C2H6N4Se2 (space group P21/c) by HSE06+D3(BJ) -> V/N 11.2 Å^3/atom
SrAg₂SiTe₄ (space group I222) by PET-MAD-S 1.6 (machine-learned potential) -> polycrystalline shear modulus in the Voigt-Reuss-Hill approximation 13.19 GPa, E_VRH 34.85 GPa, Hill-averaged Poisson ratio 0.321, longitudinal sound speed in the polycrystalline material 2.958 km s⁻¹, v_t (polycrystal) 1.518 km s⁻¹, θ_D from the mean sound velocity 162.0 K
BaReF6 (space group R-3m) by DD-RSH-CAM -> magnetic moment per atom 0.38 μ_B/atom
C₈H₆N₂O₂Se₄ (space group P1̄), ε_biax = +1.6% in the (100) plane by mTASK -> calculated E_gap 1.29 eV
BAl₃As₂P₂ (space group Pm) by PBEsol -> calculated lowest direct bandgap 0.482 eV
digadolinium carbide (Gd₂C) (space group R3̄m), -3% [0001] uniaxial strain, lateral dimensions fixed by MACE-MPA-0 (machine-learned potential) -> elastic strain energy 4.202 meV atom⁻¹, uniaxial stress (tension positive) -2.086 GPa
C₄H₈N₁₀O₈ (space group P1̄), ε_biax = -1.5% in the (001) plane by r2SCAN (remark: doubtful) -> electron band mass 4.10 m0
BaCdAsF (space group P4/nmm), +1.5% uniaxial strain along [001] by PBEsol -> calculated lowest direct bandgap 0.953 eV
In₃GaP₂Sb₂ (space group Pm) by MS1 (remark: doubtful: it includes the strain energy of another functional's geometry) -> formation energy per atom -0.09 eV/atom
C₈H₈I₄ (space group P2₁/c), +1% uniaxial strain parallel to [010] by HSE06+D3(BJ) -> calculated lowest direct bandgap 3.565 eV, hole effective mass (harmonic mean over directions) 1.214 m0
Cu₂ZnBr₂I₂ (space group P1) by GFN1-xTB (tight binding) -> V/N 30.1 Å^3/atom
IrTe₆Br₃ (space group R3̄c), -0.75% uniaxial strain parallel to [0001] by HSE06@PBE -> calculated E_gap 1.61 eV
Ba₆MgLi (space group I4/mmm) by r²SCAN+SOC -> formation energy per atom 0.00 eV/atom
SrNiPt₃S₅O₃ (space group Cm) by r2SCAN -> magnetic moment per atom 0.15 μ_B/atom
PoPBr (space group P3m1) by r²SCAN+rVV10 -> V/N 27.8 Å^3/atom
CdZn3Te4 (space group I-42m) by PET-OMAD-S+D3(BJ) (machine-learned potential) -> B_0 51 GPa
Y₂MnZrS₆ (space group R3), ε_biax = -0.8% in the (101̄0) plane by PET-OMat-S (machine-learned potential) -> V/N 22.8 Å^3/atom
NbCr₃C₂N₂ (space group C2/m) by PET-OMat-S (machine-learned potential) -> formation energy per atom -0.29 eV/atom
CrPt₃ (space group P6₃/mmc), ↑↓↑↓ spin order by OFR2 (remark: doubtful) -> energy relative to the ferromagnetically initialized state -19.34 meV per Cr atom
CaBiSeS (space group R3m) by TPSS -> calculated E_gap 0.00 eV
TaRh₅ (space group Cmmm), ε_biax = +0.5% in the (010) plane by PET-OMat-S (machine-learned potential) -> V/N 14.7 Å^3/atom
MgMnSe₂ (space group P4/mmm), P = 2.5 GPa by HSE06 (remark: not the ground state) -> magnetic moment per atom 1.25 μ_B/atom
LuCu₃P₂ (space group P3̄m1) by r²SCAN-L -> D(E) averaged from about 0.2 eV below to about 0.2 eV above E_F 0.064 states/eV per atom
AuAgPd2In2 (space group P3m1), +3% biaxial strain in the (0001) plane by r2SCAN -> D(E) averaged from about 0.2 eV below to about 0.2 eV above E_F 0.359 states/eV per atom, average in-plane stress (tensile positive) 6.330 GPa
C₃NH₅I, two-dimensional crystal, fixed C₃NH₅Br cell by HSE06 (remark: doubtful) -> hole effective mass (harmonic mean over directions) 2.325 m0
MgNi₂ (space group Pnma) by r²SCAN+rVV10 -> calculated E_gap 0.00 eV
Ru₄NiRh₃Co₆ (space group Pm) by HSE06 -> magnetic moment per atom 1.15 μ_B/atom
NaCu₂SbS₄ (space group I4̄2m) by HSE06 (remark: doubtful: it includes the strain energy of another functional's geometry) -> formation energy per atom -0.47 eV/atom
CdMgSSe (space group R3m) by HSE06 -> formation energy per atom -1.11 eV/atom
La₄PdAg₃ (space group Pmm2) by BLYP (remark: doubtful: it includes the strain energy of another functional's geometry) -> formation energy per atom -0.49 eV/atom
β-dizinc pyrophosphate by MACE-MPA-0 (machine-learned potential) -> formation energy per atom -2.13 eV/atom [observed: Zn2P2O7 (C2/c): formation enthalpy -600 kcal/mol (single crystal, 298.15 K)]
HfTi₂N (space group Cmmm) by HSE06 -> calculated E_gap 0.00 eV